Simulation summary

We ran r2SCAN on the zirconium tantalum ruthenium silicide Zr2TaRu5Si2 [P4/mbm, no. 127] and found that its elastic constant (C11) is 368 GPa, its elastic constant (C12) is 144 GPa, its elastic constant (C13) is 198 GPa, its elastic constant (C33) is 303 GPa, its elastic constant (C44) is 130 GPa and its elastic constant (C66) is 139 GPa.
We ran r2SCAN on Ag4Al3 [P-1] and found that its elastic constant (C24) is 1.7 GPa, its elastic constant (C25) is 7.2 GPa, its elastic constant (C26) is -2.8 GPa, its elastic constant (C34) is 7.3 GPa, its elastic constant (C35) is -0.7 GPa and its elastic constant (C36) is 12.8 GPa.
We ran r²SCAN+rVV10 on C11H14ClN3O2S [P-1] and found that its elastic constant (C44) is 3.4 GPa, its elastic constant (C55) is 3.3 GPa, its elastic constant (C66) is 8.9 GPa, its elastic constant (C14) is -0.1 GPa, its elastic constant (C15) is -1.2 GPa and its elastic constant (C16) is 6.5 GPa.
We ran r²SCAN+U on FeTe2O5 [Pna21, no. 33] and found that its elastic constant (C11) is 90.8 GPa, its elastic constant (C12) is 43.1 GPa, its elastic constant (C13) is 56.1 GPa, its elastic constant (C22) is 110 GPa, its elastic constant (C23) is 40.7 GPa and its elastic constant (C33) is 95.3 GPa.